Computed values

We ran r2SCAN+rVV10 on La4AuO4I3 (Amm2) and found that its density of states effective mass of holes is 7.5 m0, its effective density of states at the valence band edge at 300 K is 5.1e+20 cm⁻³ and its valence-band separation Ev1 − Ev2 is 0.19 eV.